Simulation summary

[DFT-PBEsol] Sr2Pd2Pt2P3 (space group I-4m2): rise of pressure for each kelvin at fixed volume and 300 K by PBEsol = 3.52 MPa/K
[DFT-PBEsol] Li2PrBr3 (space group R3m): rise of pressure for each kelvin at fixed volume and 300 K by PBEsol = 3.44 MPa/K, adiabatic warming under pressure at 300 K by PBEsol = 15.7 K/GPa
[DFT-PBEsol] half-Heusler TaFeSb (space group F-43m): rise of pressure for each kelvin at fixed volume and 300 K by PBEsol = 3.60 MPa/K, absolute value of the mean linear thermal expansion at 300 K by PBEsol = 6.3 10⁻⁶/K
[DFT-PBEsol] CaCuSb (space group P-62m): rise of pressure for each kelvin at fixed volume and 300 K by PBEsol = 3.99 MPa/K
[DFT-PBEsol] ScCuAl (space group P-62m): rise of pressure for each kelvin at fixed volume and 300 K by PBEsol = 3.46 MPa/K
[DFT-PBEsol] Zr2CN (space group R-3m): rise of pressure for each kelvin at fixed volume and 300 K by PBEsol = 4.45 MPa/K
[DFT-PBEsol] NdRu2Si2 (space group I4/mmm): rise of pressure for each kelvin at fixed volume and 300 K by PBEsol = 3.01 MPa/K, absolute value of the mean linear thermal expansion at 300 K by PBEsol = 6.9 10⁻⁶/K
[DFT-PBEsol] NaTlBi2 (space group P4/mmm): rise of pressure for each kelvin at fixed volume and 300 K by PBEsol = 3.43 MPa/K, adiabatic warming under pressure at 300 K by PBEsol = 18.6 K/GPa
[DFT-PBEsol] W2Mo (space group P-3m1): rise of pressure for each kelvin at fixed volume and 300 K by PBEsol = 4.23 MPa/K, absolute value of the mean linear thermal expansion at 300 K by PBEsol = 4.6 10⁻⁶/K
[DFT-PBEsol] MgTi3N4 (space group R-3m): rise of pressure for each kelvin at fixed volume and 300 K by PBEsol = 6.28 MPa/K
[DFT-PBEsol] NbW3 (space group P4/mmm): rise of pressure for each kelvin at fixed volume and 300 K by PBEsol = 3.89 MPa/K, absolute value of the mean linear thermal expansion at 300 K by PBEsol = 4.6 10⁻⁶/K
[DFT-PBEsol] Ni3CdN (space group Pm-3m): rise of pressure for each kelvin at fixed volume and 300 K by PBEsol = 6.39 MPa/K
[DFT-PBEsol] LuPO4 (space group Cmcm): rise of pressure for each kelvin at fixed volume and 300 K by PBEsol = 2.89 MPa/K, spread of the thermal expansion among the three axes at 300 K by PBEsol = 11.8 10⁻⁶/K
[DFT-PBEsol] Ti2Mo2SnC3 (space group P3m1): rise of pressure for each kelvin at fixed volume and 300 K by PBEsol = 4.97 MPa/K
[DFT-PBEsol] NaPbBi2 (space group P4/mmm): rise of pressure for each kelvin at fixed volume and 300 K by PBEsol = 3.46 MPa/K, adiabatic warming under pressure at 300 K by PBEsol = 16.9 K/GPa
[DFT-PBEsol] Li2PrIBr2 (space group R3m): rise of pressure for each kelvin at fixed volume and 300 K by PBEsol = 3.33 MPa/K, adiabatic warming under pressure at 300 K by PBEsol = 17.3 K/GPa
[DFT-PBEsol] HoHf3TaC5 (space group R3m): rise of pressure for each kelvin at fixed volume and 300 K by PBEsol = 4.35 MPa/K, absolute value of the mean linear thermal expansion at 300 K by PBEsol = 6.2 10⁻⁶/K
[DFT-PBEsol] double perovskite Ba2DyTaO6 (space group I4/m): rise of pressure for each kelvin at fixed volume and 300 K by PBEsol = 4.10 MPa/K, spread of the thermal expansion among the three axes at 300 K by PBEsol = 24.6 10⁻⁶/K
[DFT-PBEsol] Ti2AlB2 (space group P-6m2): rise of pressure for each kelvin at fixed volume and 300 K by PBEsol = 3.04 MPa/K
[DFT-PBEsol] ZrNiBi (space group F-43m): rise of pressure for each kelvin at fixed volume and 300 K by PBEsol = 4.16 MPa/K, absolute value of the change of pressure for each kelvin at fixed volume and 300 K by PBEsol = 4.16 MPa/K